Simulation summary

According to r²SCAN on r²SCAN+rVV10 geometries, an O atom (in C5CrO5; bonded to C; O-C 1.14 Å; one of 2 alike) of the adsorbed product of the step Cr(CO)6 → Cr(CO)5* + CO on surface-hydroxylated m-HfO2(-111) (2.3 OH_t and 2.3 OH_br per nm²) (coverage = 0.76/nm2) (remark: the product may have lower forms) has a Bader effective charge of oxygen in the ground state of -1.14 e.